Computed values

When H at a vacancy trap on the Ti sublattice of TaTiN2 (space group I41/amd, tetragonal) (H coordinated to 1 N, host N in off-lattice positions) is calculated with PBEsol on rescaled r2SCAN geometries (remark: not checked against measurements; the real crystal is probably full of vacancies, unlike this ideal one), the binding energy E_b between the vacancy and the H interstitial (zero-point vibrations omitted, positive if binding is favourable) is 1.44 eV and the vacancy trap binding energy for the hydrogen interstitial (attraction positive, r2SCAN ZPVE included) is 1.38 eV.

When H at a vacancy trap on the N sublattice of Ta5N6 (space group P63/mcm, hexagonal) (H coordinated by 4 Ta) is calculated with r2SCAN+rVV10 on rescaled r2SCAN geometries (remark: not checked against measurements; the real crystal is probably full of vacancies, unlike this ideal one), the binding energy E_b between the vacancy and the H interstitial (zero-point vibrations omitted, positive if binding is favourable) is 1.13 eV and the vacancy trap binding energy for the hydrogen interstitial (attraction positive, r2SCAN ZPVE included) is 1.28 eV.